Relaxed structures from a DFT study of W on Ir's site at the 1/2⟨110⟩ 60° dislocation in Ir (Fm-3m)

They can include metastable forms and reference structures, such as a clean host or a free molecule. Learned potentials proposed many of the starting structures, and made any amorphous part.

The defect in the dipole's cell (Ir629W), relaxed in PBEsol with the first 429 atoms held:
630
Lattice="41.2196 0 -0.6772 1.2199 26.5685 0.7014 0 0 8.1259" pbc="T T T"
Ir 29.19 1.041 -0.292
Ir 24.336 1.26 -0.314
Ir 26.027 3.374 -0.24
Ir 27.737 5.492 -0.171
Ir 22.82 5.698 -0.175
Ir 24.94 7.872 -0.109
Ir 20.484 8.04 -0.073
Ir 26.536 10.019 -0.053
Ir 41.806 18.627 -0.056
Ir 16.011 7.983 0.024
Ir 21.998 10.23 -0.01
Ir 28.119 12.183 -0.007
Ir 23.564 12.403 0.025
Ir 29.71 14.351 0.036
Ir 17.475 10.246 0.074
Ir 19.005 12.484 0.07
Ir 25.146 14.57 0.064
Ir 15.953 14.682 0.139
Ir 20.551 14.695 0.09
Ir 31.289 16.51 0.081
Ir 26.728 16.74 0.107
Ir 22.118 16.889 0.12
Ir 37.31 18.581 0.092
Ir 32.864 18.65 0.14
Ir 12.946 10.178 0.213
Ir 14.444 12.432 0.158
Ir 11.351 14.57 0.23
Ir 28.342 18.902 0.157
Ir 23.715 19.074 0.159
Ir 35.217 20.875 0.216
Ir 30.177 21.048 0.21
Ir 25.382 21.24 0.206
Ir 11.497 7.925 0.259
Ir 9.859 12.287 0.304
Ir 40.238 20.882 0.269
Ir 36.831 23.016 0.337
Ir 31.897 23.159 0.285
Ir 27.056 23.379 0.269
Ir 28.732 25.497 0.338
Ir 23.893 25.694 0.313
Ir 8.376 9.992 0.387
Ir 6.76 14.384 0.36
Ir 3.665 16.476 0.445
Ir 33.594 25.281 0.363
Ir 41.779 23.073 0.463
Ir 7.292 1.122 0.678
Ir 8.803 3.365 0.669
Ir 10.305 5.602 0.677
Ir 12.145 1.304 0.775
Ir 17.028 1.386 0.948
Ir 13.699 3.519 0.879
Ir 21.9 1.357 1.022
Ir 18.641 3.585 1.041
Ir 26.766 1.15 1.052
Ir 28.447 3.265 1.122
Ir 23.597 3.489 1.104
Ir 15.245 5.711 1.092
Ir 25.317 5.599 1.183
Ir 20.22 5.746 1.175
Ir 27.206 7.746 1.238
Ir 18.258 8.008 1.315
Ir 22.705 7.995 1.259
Ir 24.265 10.141 1.319
Ir 3.972 20.985 1.343
Ir 19.733 10.259 1.379
Ir 25.842 12.299 1.363
Ir 21.284 12.469 1.398
Ir 27.432 14.466 1.405
Ir 22.851 14.649 1.43
Ir 39.549 18.618 1.397
Ir 5.482 23.209 1.39
Ir 6.988 25.452 1.382
Ir 13.752 7.978 1.495
Ir 15.216 10.219 1.49
Ir 16.726 12.467 1.462
Ir 13.652 14.636 1.533
Ir 18.251 14.704 1.465
Ir 29.015 16.632 1.451
Ir 24.428 16.827 1.468
Ir 15.171 16.891 1.512
Ir 19.802 16.921 1.481
Ir 35.088 18.574 1.476
Ir 30.62 18.785 1.506
Ir 12.038 19.034 1.535
Ir 26.037 19 1.513
Ir 16.707 19.131 1.51
Ir 21.382 19.122 1.511
Ir 8.789 21.141 1.481
Ir 13.537 21.285 1.504
Ir 18.272 21.353 1.531
Ir 10.291 23.387 1.456
Ir 15.081 23.522 1.514
Ir 11.82 25.629 1.454
Ir 12.154 12.372 1.579
Ir 9.054 14.484 1.645
Ir 10.546 16.768 1.584
Ir 7.398 18.868 1.626
Ir 32.638 20.94 1.566
Ir 37.769 20.859 1.583
Ir 27.77 21.151 1.564
Ir 23.007 21.306 1.554
Ir 29.471 23.274 1.63
Ir 24.653 23.467 1.613
Ir 19.867 23.557 1.579
Ir 16.652 25.742 1.564
Ir 21.483 25.749 1.647
Ir 9.222 7.81 1.74
Ir 10.664 10.097 1.656
Ir 7.565 12.187 1.735
Ir 5.95 16.577 1.71
Ir 39.316 23.04 1.737
Ir 34.341 23.053 1.656
Ir 31.159 25.386 1.703
Ir 26.309 25.604 1.682
Ir 2.84 18.652 1.851
Ir 9.719 1.218 2.072
Ir 11.224 3.461 2.081
Ir 14.583 1.353 2.225
Ir 19.468 1.397 2.347
Ir 16.165 3.555 2.34
Ir 12.782 5.647 2.277
Ir 29.19 1.041 2.416
Ir 24.336 1.26 2.395
Ir 21.138 3.581 2.435
Ir 1.477 20.935 2.418
Ir 26.027 3.374 2.469
Ir 27.737 5.492 2.538
Ir 17.706 5.741 2.507
Ir 22.82 5.698 2.534
Ir 24.94 7.872 2.6
Ir 20.484 8.04 2.636
Ir 16.011 7.983 2.732
Ir 26.536 10.019 2.656
Ir 21.998 10.23 2.698
Ir 28.119 12.183 2.702
Ir 23.564 12.403 2.733
Ir 29.71 14.351 2.745
Ir 41.806 18.627 2.653
Ir 3.046 23.114 2.665
Ir 17.475 10.246 2.783
Ir 19.005 12.484 2.778
Ir 25.146 14.57 2.772
Ir 15.953 14.682 2.848
Ir 20.551 14.695 2.799
Ir 31.289 16.51 2.79
Ir 26.728 16.74 2.816
Ir 17.486 16.921 2.847
Ir 22.118 16.889 2.828
Ir 37.31 18.581 2.8
Ir 32.864 18.65 2.849
Ir 6.395 21.055 2.807
Ir 11.166 21.22 2.848
Ir 7.888 23.301 2.78
Ir 12.688 23.464 2.837
Ir 9.407 25.544 2.772
Ir 12.946 10.178 2.922
Ir 14.444 12.432 2.867
Ir 11.351 14.57 2.938
Ir 12.857 16.839 2.896
Ir 28.342 18.902 2.866
Ir 9.711 18.96 2.923
Ir 14.371 19.093 2.871
Ir 19.045 19.142 2.863
Ir 23.715 19.074 2.867
Ir 35.217 20.875 2.925
Ir 30.177 21.048 2.919
Ir 25.382 21.24 2.915
Ir 15.905 21.333 2.87
Ir 20.639 21.343 2.898
Ir 17.475 23.554 2.904
Ir 14.233 25.7 2.857
Ir 11.497 7.925 2.968
Ir 9.859 12.287 3.013
Ir 8.244 16.68 2.993
Ir 40.238 20.882 2.977
Ir 36.831 23.016 3.045
Ir 31.897 23.159 2.993
Ir 27.056 23.379 2.977
Ir 22.258 23.529 2.953
Ir 28.732 25.497 3.046
Ir 23.893 25.694 3.022
Ir 19.07 25.762 2.969
Ir 8.376 9.992 3.096
Ir 6.76 14.384 3.069
Ir 5.106 18.754 3.079
Ir 33.594 25.281 3.072
Ir 3.665 16.476 3.154
Ir 41.779 23.073 3.171
Ir 7.292 1.122 3.386
Ir 8.803 3.365 3.377
Ir 10.305 5.602 3.386
Ir 12.145 1.304 3.484
Ir 13.699 3.519 3.587
Ir 17.028 1.386 3.657
Ir 21.9 1.357 3.731
Ir 18.641 3.585 3.749
Ir 26.766 1.15 3.761
Ir 28.447 3.265 3.831
Ir 23.597 3.489 3.813
Ir 15.245 5.711 3.801
Ir 25.317 5.599 3.892
Ir 20.22 5.746 3.883
Ir 27.206 7.746 3.947
Ir 18.258 8.008 4.023
Ir 22.705 7.995 3.968
Ir 24.265 10.141 4.028
Ir 19.733 10.259 4.088
Ir 25.842 12.299 4.071
Ir 21.284 12.469 4.106
Ir 27.432 14.466 4.114
Ir 22.851 14.649 4.139
Ir 39.549 18.618 4.106
Ir 3.972 20.985 4.051
Ir 5.482 23.209 4.098
Ir 6.988 25.452 4.091
Ir 13.752 7.978 4.203
Ir 15.216 10.219 4.199
Ir 16.726 12.467 4.17
Ir 13.652 14.636 4.241
Ir 18.251 14.704 4.174
Ir 29.015 16.632 4.16
Ir 24.428 16.827 4.177
Ir 15.171 16.891 4.221
Ir 19.802 16.921 4.19
Ir 35.088 18.574 4.184
Ir 30.62 18.785 4.215
Ir 12.038 19.034 4.244
Ir 26.037 19 4.222
Ir 16.707 19.132 4.218
Ir 21.382 19.122 4.219
Ir 8.789 21.141 4.19
Ir 13.537 21.285 4.213
Ir 18.272 21.353 4.239
Ir 10.291 23.387 4.164
Ir 15.081 23.522 4.222
Ir 11.82 25.629 4.163
Ir 12.154 12.372 4.288
Ir 10.546 16.768 4.292
Ir 7.398 18.868 4.335
Ir 32.638 20.94 4.275
Ir 37.769 20.859 4.292
Ir 27.77 21.151 4.273
Ir 23.007 21.306 4.263
Ir 29.471 23.274 4.339
Ir 24.653 23.467 4.322
Ir 19.867 23.557 4.287
Ir 16.652 25.742 4.273
Ir 9.222 7.81 4.449
Ir 10.664 10.097 4.365
Ir 7.565 12.187 4.444
Ir 9.054 14.484 4.353
Ir 5.95 16.577 4.419
Ir 39.316 23.04 4.446
Ir 34.341 23.053 4.365
Ir 31.159 25.386 4.411
Ir 26.309 25.604 4.39
Ir 21.483 25.749 4.355
Ir 2.84 18.652 4.56
Ir 9.719 1.218 4.78
Ir 11.224 3.461 4.79
Ir 14.583 1.353 4.933
Ir 16.165 3.555 5.048
Ir 12.782 5.647 4.985
Ir 29.19 1.041 5.125
Ir 24.336 1.26 5.103
Ir 19.468 1.397 5.056
Ir 21.138 3.581 5.144
Ir 1.477 20.935 5.127
Ir 26.027 3.374 5.178
Ir 27.737 5.492 5.246
Ir 17.706 5.741 5.216
Ir 22.82 5.698 5.243
Ir 24.94 7.872 5.308
Ir 20.484 8.04 5.344
Ir 16.011 7.983 5.441
Ir 26.536 10.019 5.365
Ir 21.998 10.23 5.407
Ir 28.119 12.183 5.411
Ir 23.564 12.403 5.442
Ir 41.806 18.627 5.361
Ir 3.046 23.114 5.374
Ir 17.475 10.246 5.492
Ir 19.005 12.484 5.487
Ir 29.71 14.351 5.454
Ir 25.146 14.57 5.481
Ir 20.551 14.695 5.508
Ir 31.289 16.51 5.499
Ir 26.728 16.74 5.525
Ir 22.118 16.889 5.537
Ir 37.31 18.581 5.509
Ir 6.395 21.055 5.516
Ir 7.888 23.301 5.489
Ir 12.688 23.464 5.546
Ir 9.407 25.544 5.481
Ir 12.946 10.178 5.63
Ir 14.444 12.432 5.576
Ir 11.351 14.57 5.647
Ir 15.953 14.682 5.556
Ir 12.857 16.839 5.605
Ir 17.486 16.921 5.556
Ir 32.864 18.65 5.557
Ir 28.342 18.902 5.574
Ir 9.711 18.96 5.631
Ir 14.371 19.093 5.58
Ir 19.045 19.142 5.572
Ir 23.715 19.074 5.576
Ir 35.217 20.875 5.634
Ir 30.177 21.048 5.628
Ir 11.166 21.22 5.557
Ir 25.382 21.24 5.623
Ir 15.905 21.333 5.579
Ir 20.639 21.343 5.607
Ir 17.475 23.554 5.613
Ir 14.233 25.7 5.565
Ir 11.497 7.925 5.676
Ir 9.859 12.287 5.722
Ir 8.244 16.68 5.702
Ir 40.238 20.882 5.686
Ir 31.897 23.159 5.702
Ir 27.056 23.379 5.686
Ir 22.258 23.529 5.662
Ir 23.893 25.694 5.73
Ir 19.07 25.762 5.678
Ir 8.376 9.992 5.804
Ir 6.76 14.384 5.778
Ir 5.106 18.754 5.788
Ir 36.831 23.016 5.754
Ir 33.594 25.281 5.78
Ir 28.732 25.497 5.755
Ir 3.665 16.476 5.862
Ir 41.779 23.073 5.88
Ir 7.292 1.122 6.095
Ir 8.803 3.365 6.086
Ir 10.305 5.602 6.094
Ir 12.145 1.304 6.192
Ir 13.699 3.519 6.296
Ir 17.028 1.386 6.366
Ir 21.9 1.357 6.439
Ir 26.766 1.15 6.47
Ir 28.447 3.265 6.539
Ir 23.597 3.489 6.521
Ir 18.641 3.585 6.458
Ir 15.245 5.711 6.509
Ir 25.317 5.599 6.6
Ir 20.22 5.746 6.592
Ir 27.206 7.746 6.655
Ir 18.258 8.008 6.732
Ir 22.705 7.995 6.677
Ir 24.265 10.141 6.737
Ir 19.733 10.259 6.796
Ir 25.842 12.299 6.78
Ir 21.284 12.469 6.815
Ir 27.432 14.466 6.823
Ir 22.851 14.649 6.848
Ir 39.549 18.618 6.814
Ir 3.972 20.985 6.76
Ir 5.482 23.209 6.807
Ir 6.988 25.452 6.799
Ir 13.752 7.978 6.912
Ir 15.216 10.219 6.908
Ir 16.726 12.467 6.879
Ir 18.251 14.704 6.882
Ir 29.015 16.632 6.869
Ir 24.428 16.827 6.886
Ir 15.171 16.891 6.929
Ir 19.802 16.921 6.899
Ir 35.088 18.574 6.893
Ir 30.62 18.785 6.923
Ir 26.037 19 6.931
Ir 16.707 19.132 6.927
Ir 21.382 19.122 6.928
Ir 8.789 21.141 6.899
Ir 13.537 21.285 6.922
Ir 18.272 21.353 6.948
Ir 10.291 23.387 6.873
Ir 15.081 23.522 6.931
Ir 11.82 25.629 6.871
Ir 12.154 12.372 6.997
Ir 13.652 14.636 6.95
Ir 10.546 16.768 7.001
Ir 7.398 18.868 7.043
Ir 12.038 19.034 6.952
Ir 32.638 20.94 6.983
Ir 37.769 20.859 7.001
Ir 27.77 21.151 6.981
Ir 23.007 21.306 6.971
Ir 29.471 23.274 7.048
Ir 24.653 23.467 7.03
Ir 19.867 23.557 6.996
Ir 16.652 25.742 6.982
Ir 10.664 10.097 7.074
Ir 9.054 14.484 7.062
Ir 5.95 16.577 7.128
Ir 34.341 23.053 7.074
Ir 31.159 25.386 7.12
Ir 26.309 25.604 7.099
Ir 21.483 25.749 7.064
Ir 9.222 7.81 7.158
Ir 7.565 12.187 7.153
Ir 39.316 23.04 7.155
Ir 2.84 18.652 7.269
Ir 9.719 1.218 7.489
Ir 11.224 3.461 7.498
Ir 14.583 1.353 7.642
Ir 12.782 5.647 7.694
Ir 19.468 1.397 7.765
Ir 16.165 3.555 7.757
Ir 1.477 20.935 7.836
Ir 21.138 3.581 7.852
Ir 17.706 5.741 7.925
Ir 3.046 23.114 8.083
Ir 6.395 21.055 8.225
Ir 7.888 23.301 8.198
Ir 9.407 25.544 8.19
Ir 12.857 16.839 8.313
Ir 17.486 16.921 8.265
Ir 9.711 18.96 8.34
Ir 14.371 19.093 8.289
Ir 19.045 19.142 8.28
Ir 11.166 21.22 8.266
Ir 15.905 21.333 8.287
Ir 20.639 21.343 8.316
Ir 12.688 23.464 8.254
Ir 17.475 23.554 8.321
Ir 14.233 25.7 8.274
Ir 8.244 16.68 8.411
Ir 22.258 23.529 8.371
Ir 19.07 25.762 8.387
Ir 5.106 18.754 8.497
Ir 34.018 0.872 -0.262
Ir 38.848 0.856 -0.192
Ir 35.626 3.039 -0.196
Ir 30.854 3.17 -0.224
Ir 32.512 5.323 -0.163
Ir 40.428 3.068 -0.131
Ir 37.257 5.265 -0.14
Ir 34.148 7.499 -0.118
W 38.821 7.466 -0.115
Ir 29.5 7.64 -0.12
Ir 35.731 9.696 -0.085
Ir 40.361 9.69 -0.111
Ir 31.113 9.81 -0.072
Ir 37.292 11.901 -0.063
Ir 38.824 14.128 -0.054
Ir 40.341 16.378 -0.074
Ir 32.692 11.983 -0.032
Ir 34.265 14.158 0.004
Ir 35.823 16.355 0.029
Ir 5.27 12.091 0.448
Ir 38.462 25.213 0.425
Ir 2.274 7.55 0.544
Ir 6.923 7.705 0.469
Ir 3.772 9.81 0.503
Ir 2.172 14.212 0.517
Ir 2.463 0.949 0.604
Ir 3.997 3.19 0.607
Ir 0.765 5.3 0.564
Ir 5.507 5.436 0.587
Ir 0.681 11.971 0.553
Ir 36.433 0.845 1.12
Ir 31.607 0.942 1.074
Ir 33.249 3.097 1.144
Ir 38.035 3.049 1.186
Ir 34.882 5.275 1.198
Ir 39.611 5.27 1.22
Ir 30.13 5.397 1.185
Ir 36.492 7.469 1.231
Ir 41.152 7.495 1.228
Ir 31.815 7.558 1.232
Ir 33.422 9.735 1.276
Ir 38.053 9.672 1.25
Ir 28.818 9.905 1.289
Ir 34.993 11.923 1.308
Ir 39.589 11.91 1.264
Ir 30.4 12.074 1.334
Ir 36.545 14.126 1.333
Ir 41.103 14.162 1.256
Ir 38.084 16.355 1.338
Ir 2.131 25.276 1.272
Ir 31.986 14.24 1.375
Ir 33.557 16.404 1.414
Ir 36.026 25.218 1.743
Ir 6.08 9.895 1.806
Ir 4.467 14.288 1.794
Ir 40.906 25.24 1.843
Ir 0.05 0.883 1.903
Ir 1.6 3.12 1.934
Ir 3.129 5.363 1.928
Ir 4.606 7.618 1.869
Ir 1.46 9.746 1.893
Ir 2.974 12.011 1.861
Ir 1.386 16.412 1.887
Ir 4.875 1.031 1.996
Ir 6.399 3.274 1.99
Ir 7.892 5.522 1.959
Ir 34.02 0.874 2.447
Ir 38.847 0.853 2.516
Ir 35.644 3.058 2.513
Ir 30.852 3.169 2.485
Ir 32.508 5.321 2.545
Ir 40.438 3.05 2.587
Ir 37.247 5.255 2.571
Ir 34.129 7.501 2.6
Ir 38.822 7.466 2.562
Ir 29.502 7.64 2.591
Ir 35.737 9.693 2.626
Ir 40.366 9.701 2.601
Ir 31.112 9.811 2.635
Ir 40.341 16.379 2.635
Ir 37.286 11.921 2.656
Ir 32.691 11.984 2.675
Ir 38.825 14.133 2.656
Ir 34.264 14.158 2.711
Ir 35.823 16.352 2.738
Ir 4.558 25.356 2.693
Ir 38.461 25.212 3.134
Ir 6.921 7.705 3.179
Ir 3.775 9.813 3.211
Ir 5.271 12.092 3.157
Ir 2.172 14.211 3.225
Ir 2.465 0.948 3.312
Ir 3.998 3.189 3.315
Ir 0.759 5.303 3.275
Ir 5.508 5.435 3.294
Ir 2.292 7.549 3.261
Ir 0.67 11.95 3.26
Ir 36.431 0.846 3.828
Ir 31.608 0.943 3.783
Ir 33.251 3.097 3.852
Ir 38.038 3.051 3.896
Ir 34.882 5.278 3.908
Ir 39.616 5.265 3.937
Ir 30.128 5.396 3.894
Ir 36.486 7.472 3.947
Ir 41.157 7.494 3.944
Ir 31.815 7.558 3.943
Ir 33.419 9.741 3.984
Ir 38.049 9.68 3.966
Ir 28.817 9.906 3.998
Ir 34.988 11.925 4.018
Ir 39.588 11.91 3.974
Ir 30.4 12.074 4.043
Ir 36.544 14.127 4.044
Ir 41.104 14.16 3.964
Ir 38.084 16.357 4.047
Ir 2.13 25.278 3.981
Ir 31.986 14.239 4.084
Ir 33.556 16.405 4.123
Ir 6.081 9.895 4.515
Ir 4.466 14.287 4.503
Ir 36.026 25.218 4.451
Ir 0.05 0.884 4.613
Ir 1.606 3.118 4.643
Ir 3.133 5.359 4.637
Ir 4.606 7.618 4.58
Ir 1.46 9.743 4.604
Ir 2.972 12.011 4.569
Ir 1.386 16.41 4.595
Ir 40.907 25.239 4.552
Ir 4.876 1.032 4.705
Ir 6.4 3.274 4.699
Ir 7.894 5.52 4.668
Ir 34.02 0.874 5.155
Ir 38.846 0.853 5.226
Ir 35.644 3.058 5.226
Ir 30.852 3.169 5.194
Ir 40.437 3.051 5.277
Ir 32.508 5.321 5.254
Ir 37.247 5.255 5.272
Ir 34.129 7.5 5.29
Ir 38.821 7.469 5.335
Ir 29.503 7.64 5.296
Ir 35.737 9.692 5.329
Ir 40.366 9.7 5.303
Ir 31.112 9.81 5.345
Ir 37.287 11.92 5.347
Ir 40.341 16.379 5.343
Ir 32.691 11.984 5.386
Ir 38.825 14.134 5.364
Ir 34.264 14.158 5.421
Ir 35.823 16.352 5.444
Ir 4.561 25.355 5.402
Ir 38.462 25.212 5.842
Ir 6.921 7.704 5.885
Ir 3.775 9.813 5.92
Ir 5.271 12.092 5.865
Ir 2.172 14.211 5.934
Ir 2.465 0.948 6.021
Ir 3.998 3.19 6.025
Ir 0.759 5.303 5.978
Ir 5.508 5.435 6.004
Ir 2.293 7.55 5.952
Ir 0.669 11.95 5.972
Ir 36.432 0.845 6.535
Ir 31.607 0.942 6.491
Ir 33.249 3.097 6.559
Ir 38.036 3.05 6.606
Ir 34.882 5.276 6.619
Ir 30.13 5.397 6.603
Ir 39.612 5.269 6.652
Ir 36.49 7.47 6.663
Ir 41.151 7.495 6.661
Ir 31.815 7.558 6.654
Ir 33.422 9.736 6.693
Ir 38.052 9.674 6.683
Ir 28.818 9.905 6.707
Ir 34.993 11.923 6.726
Ir 39.59 11.91 6.685
Ir 41.103 14.162 6.671
Ir 2.13 25.278 6.687
Ir 30.401 12.073 6.752
Ir 36.545 14.126 6.754
Ir 31.986 14.239 6.793
Ir 33.557 16.404 6.831
Ir 38.083 16.354 6.757
Ir 6.08 9.895 7.225
Ir 4.466 14.288 7.211
Ir 36.026 25.218 7.16
Ir 0.051 0.883 7.324
Ir 3.13 5.363 7.345
Ir 4.607 7.619 7.29
Ir 1.46 9.746 7.314
Ir 2.973 12.011 7.276
Ir 1.386 16.412 7.304
Ir 40.907 25.24 7.262
Ir 4.875 1.031 7.414
Ir 1.6 3.12 7.351
Ir 6.399 3.274 7.407
Ir 7.892 5.521 7.376
Ir 4.559 25.356 8.111
